Formula, Symmetry, Case, Theory, Result
gamma-MoC, P-6m2, on the lattice of MoN, GGA-PBEsol, average distance from each atom to its closest neighbor 2.165 angstrom; C-site bond length averaged over the 6 nearest neighbours 2.165 angstrom
tetragonal Au4 V1, "I4/m, No. 87", "+2.4% (110) biaxial strain, out-of-plane dimension fixed", GGA-PBE, average distance from each atom to its closest neighbor 2.889 angstrom; shortest center-to-vertex distance in the V coordination polyhedron 2.907 angstrom; longest V–neighbour distance in the first coordination sphere 2.972 angstrom
rhombohedral Al2 As1 P1, "R3m, No. 160", fixed Ga₂PAs cell, GGA-PBE, average distance from each atom to its closest neighbor 2.413 angstrom; Al-site bond length averaged over the 4 nearest neighbours 2.436 angstrom
T′-La₂CuO₄, -, "[100] axis strained by +1.5%, remaining dimensions unchanged", GGA-PBEsol, average distance from each atom to its closest neighbor 2.201 angstrom; shortest center-to-vertex distance in the Cu coordination polyhedron 1.981 angstrom; longest Cu–neighbour distance in the first coordination sphere 2.010 angstrom
Bi1 Sb3 Se6, -, 2D slab, GGA-PBE, average distance from each atom to its closest neighbor 2.652 angstrom; length of lattice vector a 4.026 angstrom; mean distance between the Se site and its first-shell neighbors 2.722 angstrom
trigonal Al3 B1 N6 Sc2, "P3m1, No. 156", fixed Ga₂Al₃BN₆ cell, GGA-PBE, average distance from each atom to its closest neighbor 1.803 angstrom; Sc-site bond length averaged over the 4 nearest neighbours 1.991 angstrom
monoclinic Al3 Cu3 Ni2, "C2/m, No. 12", "+3% (010) biaxial strain, out-of-plane dimension fixed", r²SCAN, average distance from each atom to its closest neighbor 2.432 angstrom
trigonal Mo1 Se2 Te2 W1, "P3m1, No. 156", "[11̄00] axis strained by +1.6%, remaining dimensions unchanged", rev-vdW-DF2, average distance from each atom to its closest neighbor 2.616 angstrom; shortest center-to-vertex distance in the Mo coordination polyhedron 2.558 angstrom; longest Mo–neighbour distance in the first coordination sphere 2.733 angstrom